## Ru (0001), bare, reaction Ru(tmm)(CO)3 → C7H5O3Ru* + H* (by C-H scission; Ru(tmm)(CO)3 = tricarbonyl(trimethylenemethane)ruthenium) at a full inhibitor layer of pentanenitrile (bound by BuCN → C5H8N* + ½ H2; 2.5 per nm²), less one molecule per cell,, 1.57 nm² surface unit cell
r2SCAN+rVV10 results
remark: not checked against measurements
apparent activation energy relative to the separated reactants: -2.87 eV
reaction barrier from the adsorbed state: 0.48 eV
E_TS(inhibited) − E_TS(uninhibited), each at its best site: 0.77 eV
ΔE_rxn (separated reactants → adsorbed products): -3.30 eV

## amorphous Si4O5N2, reaction Si-O + HF → Si-F + H-O of one molecule with one Si-O bond, at one 1.64 Å bond picked for a low transition state, with the attacked Si bonded to 3 O and 1 N, and the leaving O to 2 Si at an angle of 94° to the bond
r2SCAN+rVV10 results
remark: barely checked against measurements; a learned potential made the glass; probably about 0.2 eV too low, to judge by coupled cluster on molecules
E(TS) − E(free molecule) − E(empty glass): 0.10 eV
E_a (from the molecule's lowest state next to the bond): 0.64 eV

## non-crystalline Al2O3 with 7.2 surface OH groups per square nanometer, reaction [C4H10O3P]* + Mo(cht)(CO)3 → [C4H10O3P]Mo(cht)(CO)2* + CO (Mo(cht)(CO)3 = tricarbonyl(cycloheptatriene)molybdenum) at a full inhibitor layer of butylphosphonic acid (bound by BuPO3H2 + OH* → PC4H10O3* + H2O; 5.4 per nm²), less one molecule per cell,, 1.11 nm² surface unit cell
optB88-vdW//r2SCAN+rVV10 results
remark: not checked against measurements; an unconfirmed saddle; one patch of a glass that a learned potential made; the reference layer relaxed to a lower form; the slab has a lower form
apparent activation energy relative to the separated reactants: 1.28 eV
reaction barrier from the adsorbed state: 2.28 eV

## W (110), bare, reaction WOCl4 → WOCl3* + Cl* at a full inhibitor layer of butanethiol (bound by BuSH → C4H9* + S* + ½ H2; 2.7 per nm²), less one molecule per cell,, 1.48 nm² surface unit cell
rev-vdW-DF2//r2SCAN+rVV10 results
remark: not checked against measurements; an unconfirmed saddle
apparent activation energy relative to the separated reactants: -3.52 eV
reaction barrier from the adsorbed state: 0.05 eV

## amorphous Si3N4 film surface with NH2 and NH site densities of 4.3 and 4.3 nm⁻², respectively, reaction RuO4 → RuO4* (in which the surface's Si-N bond parts) at a full inhibitor layer of hexafluoroacetylacetone (enol) (bound by Hhfac + NH2* → C5HO2F6* + NH3; 1.7 per nm²), less one molecule per cell,, 1.16 nm² surface unit cell
r2SCAN+rVV10 results
remark: not checked against measurements; a structure isn't fully relaxed; from a constrained structure, not a true saddle; its edge-sharing tetrahedra may be unusually reactive; one patch of a glass that a learned potential made; the slab has a lower form
apparent activation energy relative to the separated reactants: 2.43 eV
reaction barrier from the adsorbed state: 3.21 eV
E_TS(inhibited) − E_TS(uninhibited), each at its best site: 2.02 eV

## amorphous MoO3 slab with a surface OH density of 4.1 per nm², modeling the native oxide on molybdenum, reaction O-[C6H11]* + HfCl4 → O-HfCl3* + [C6H11]Cl at a full inhibitor layer of 3-hexyne (bound by hexyne + H* → C6H11*; 2.7 per nm²), 1.46 nm² surface unit cell
r2SCAN+rVV10 results
remark: not checked against measurements; from a constrained structure, not a true saddle; its electronic state is in doubt; one patch of a glass that a learned potential made; other bonds change too
apparent activation energy relative to the separated reactants: -0.49 eV
reaction barrier from the adsorbed state: 0.50 eV

## non-crystalline SiO2 with 4.1 surface OH groups per square nanometer, reaction O-H* + Mo(NtBu)2(NMe2)2 → O-Mo(NtBu)2(NMe2)* + HNMe2 (Mo(NtBu)2(NMe2)2 = bis(tert-butylimido)bis(dimethylamido)molybdenum) at a full inhibitor layer of trimethoxy(propyl)silane (bound by Si(nPr)(OMe)3 + H* → SiC5H13O2* + CH4O; 2.8 per nm²), 1.45 nm² surface unit cell
rev-vdW-DF2//r2SCAN+rVV10 results
remark: not checked against measurements; from a constrained structure, not a true saddle; one patch of a glass that a learned potential made; the slab has a lower form
apparent activation energy relative to the separated reactants: 4.67 eV
reaction barrier from the adsorbed state: 5.36 eV

## SiCO glass without hydrogen (carbon content 9 at.%, represented by Si42C10O64), reaction Si-C + H2 → Si-H + H-C of one molecule with one Si-C bond, single site chosen for low TS energy, bond length: 2.05 Å, attacked Si coordination: 2 O + 2 C, leaving C coordination: 4 Si, angles to the bond at that C: 100°, 101°, 113°
PBE0-D3(BJ) on r2SCAN+rVV10 geometries results
remark: barely checked against measurements; the glass is a bond-switching model; other bonds change too; probably about 0.2 eV too low, to judge by coupled cluster on molecules
E(TS) − E(free molecule) − E(empty glass): 1.44 eV
E_a (from the molecule's lowest state next to the bond): 1.57 eV

## native copper oxide modeled as Cu2O(100) with 5.6 bridging OH nm⁻², reaction O-H* + HfCl4 → O-HfCl3* + HCl at a full inhibitor layer of (dimethylamino)trimethylsilane (bound by SiMe3(NMe2) + H* → SiC3H9* + C2H7N; 2.8 per nm²), less one molecule per cell,, 1.43 nm² surface unit cell
HSE06-D3(BJ)//r2SCAN+rVV10 results
remark: not checked against measurements
apparent activation energy relative to the separated reactants: -0.71 eV
reaction barrier from the adsorbed state: 1.00 eV
E_TS(inhibited) − E_TS(uninhibited), each at its best site: 0.22 eV
ΔE_rxn (separated reactants → adsorbed products): -0.85 eV
reaction energy from the separated reactants to the separated products: -0.71 eV

## Mo (110), bare, reaction Ru(tmm)(CO)3 → Ru(tmm)(CO)2* + CO* (Ru(tmm)(CO)3 = tricarbonyl(trimethylenemethane)ruthenium) at a full inhibitor layer of acetic acid (bound by AcOH → C2H3O* + O* + ½ H2; 3.9 per nm²), 1.54 nm² surface unit cell
rev-vdW-DF2//r2SCAN+rVV10 results
remark: not checked against measurements; from a constrained structure, not a true saddle
apparent activation energy relative to the separated reactants: 0.80 eV
reaction barrier from the adsorbed state: 1.19 eV
E_TS(inhibited) − E_TS(uninhibited), each at its best site: 5.55 eV

## Pt (111), bare, reaction [C4H9S]* + MoO2Cl2 → Cl* + [C4H9S]MoO2Cl at a full inhibitor layer of butanethiol (bound by BuSH → C4H9S* + ½ H2; 5.4 per nm²), less one molecule per cell,, 1.67 nm² surface unit cell
rev-vdW-DF2//r2SCAN+rVV10 results
remark: not checked against measurements; from a constrained structure, not a true saddle; the products lie above the transition state; the top may be a constrained point on the way into the layer
apparent activation energy relative to the separated reactants: -0.01 eV

## non-crystalline HfO2 with 6.7 surface OH groups per square nanometer, reaction O-H* + HfI4 → O-HfI3* + HI at a full inhibitor layer of bis(dimethylamino)dimethylsilane (bound by SiMe2(NMe2)2 + H* → SiC4H12N* + C2H7N; 1.7 per nm²), 1.19 nm² surface unit cell
HSE06-D3(BJ)//r2SCAN+rVV10 results
remark: not checked against measurements; an unconfirmed saddle; one patch of a glass that a learned potential made; other bonds change too
apparent activation energy relative to the separated reactants: -1.62 eV
E_TS(inhibited) − E_TS(uninhibited), each at its best site: 0.99 eV

## fluorinated silica glass (SiOF) at 7 at.% F (simulated as Si36F8O68), reaction Si-O + HF → Si-F + H-O of one molecule with one Si-O bond, 3-bond average, typical sites
r2SCAN on r2SCAN+rVV10 geometries results
remark: barely checked against measurements; the glass is a bond-switching model; probably about 0.2 eV too low, to judge by coupled cluster on molecules
E(TS) − E(free molecule) − E(empty glass): 1.10 eV
E_a (from the molecule's lowest state next to the bond): 1.25 eV

## wurtzite ZnO(0001) surface hydroxylated with 5.6 OH/nm² at bridging sites, reaction HfCl4 → HfCl3* + Cl*, 1.08 nm² surface unit cell
optB88-vdW//r2SCAN+rVV10 results
remark: r2SCAN+rVV10 missed its lab check on barriers; the polar slab has an unscreened field
apparent activation energy relative to the separated reactants: -3.07 eV

## SiOCN glass (H atomic fraction 11%, model stoichiometry Si40O40N18C10H14), reaction Si-O + HF → Si-F + H-O of one molecule with one Si-O bond, lowest of all such bonds tested
rev-vdW-DF2 on r2SCAN+rVV10 geometries results
remark: barely checked against measurements; the glass is a bond-switching model; probably about 0.2 eV too low, to judge by coupled cluster on molecules
E(TS) − E(free molecule) − E(empty glass): 0.13 eV

## Cu (111), bare, reaction [C4H9S]* + Ru(dmbd)(CO)3 → [C4H9S]Ru(dmbd)(CO)2* + CO (Ru(dmbd)(CO)3 = tricarbonyl(2,3-dimethylbutadiene)ruthenium) at a full inhibitor layer of butanethiol (bound by BuSH → C4H9S* + ½ H2; 6.1 per nm²), less one molecule per cell,, 1.48 nm² surface unit cell
optB88-vdW//r2SCAN+rVV10 results
remark: not checked against measurements; a higher saddle may lie on the way; a spectator ligand has slipped on or left its metal
apparent activation energy relative to the separated reactants: 2.83 eV
reaction barrier from the adsorbed state: 3.64 eV